According to r²SCAN, Cu4MnTe4 in I-42m has a magnitude of the Mn spin magnetic moment with spin-orbit coupling of 4.03 μ_B and a total spin moment (SOC included) of 3.67 μB per formula unit.
According to r²SCAN+rVV10, URa4S6 in R-3c has a magnitude of the U spin magnetic moment with spin-orbit coupling of 1.80 μ_B and a total spin moment (SOC included) of 1.90 μB per formula unit.
At the r²SCAN level, IrTiBaO6 in P312 shows a magnitude of the Ir spin magnetic moment with spin-orbit coupling of 1.07 μ_B and a magnitude of the O spin magnetic moment with spin-orbit coupling of 0.16 μ_B.
According to r²SCAN+rVV10, La4AsN2Te2 in C2/m has a magnitude of the As spin magnetic moment with spin-orbit coupling of 0.35 μ_B.
According to r²SCAN+U, CsCoRe2O8 in C2/m has a magnitude of the Co spin magnetic moment with spin-orbit coupling of 1.94 μ_B and a total spin moment (SOC included) of 2.00 μB per formula unit.
At the r²SCAN+U level, InCrWO6 in P-31c shows a magnitude of the Cr spin magnetic moment with spin-orbit coupling of 2.41 μ_B.
At the r²SCAN level, OsCa3NaO6 in R-3c shows a magnitude of the Os spin magnetic moment with spin-orbit coupling of 1.29 μ_B.
According to r²SCAN, TiHf2ScP4 in P2/m has a magnitude of the Ti spin magnetic moment with spin-orbit coupling of 0.47 μ_B.
According to r²SCAN, RuScAcO6 in P312 has a magnitude of the Ru spin magnetic moment with spin-orbit coupling of 1.12 μ_B and a total spin moment (SOC included) of 1.99 μB per formula unit.
According to r²SCAN, CrCuTl2S4 in Fddd has a magnitude of the Cr spin magnetic moment with spin-orbit coupling of 1.24 μ_B and a total spin moment (SOC included) of 1.00 μB per formula unit.
At the r²SCAN level, AlIrRhFe in F-43m shows a magnitude of the Fe spin magnetic moment with spin-orbit coupling of 3.42 μ_B, a magnitude of the Rh spin magnetic moment with spin-orbit coupling of 0.66 μ_B, a magnitude of the Ir spin magnetic moment with spin-orbit coupling of 0.59 μ_B and a total spin moment (SOC included) of 4.61 μB per formula unit.
At the r²SCAN+U+rVV10 level, Tl3CdMn2Cl9 in P-3m1 shows a magnitude of the Mn spin magnetic moment with spin-orbit coupling of 4.43 μ_B.